Calculated properties

We ran HSE on a Si dangling bond (backed by three N) with the Si replaced by As, near the interface of Si₃N₄ on the polar faces of Al₀.₂₅Ga₀.₇₅N (Al₀.₂₅Ga₀.₇₅N(0001̄)/a-Si₃N₄, N face, interface 2, distance 1.0 Å into a-Si₃N₄) (remark: one site in one model) and found that its total spin moment in charge state -1 is 1 μ_B, its nearest-neighbour distance of the As atom (As–N), q = -1 is 1.861 Å, its IAO atomic charge of As for the defect in charge state -1 is 0.68 e and its largest local magnetic moment by Hirshfeld analysis, on As, charge state -1 is 0.64 μ_B.

We ran r²SCAN on Zn_Ga–Hᵢ in GaAs (charge 0, C3v symmetry, atom: the defect's H, with 1 As and 1 Zn as neighbours) and found that its single-atom spring constant k_max along the stiffest direction with all other atoms clamped is 17.8 eV/Å², its middle eigenvalue of the on-site force-constant matrix with all other atoms held fixed is 0.51 eV/Å², its lowest eigenvalue of the single-atom Hessian (all other atoms frozen) is 0.50 eV/Å² and its ΔZPE (H − D, harmonic approximation) is 53 meV.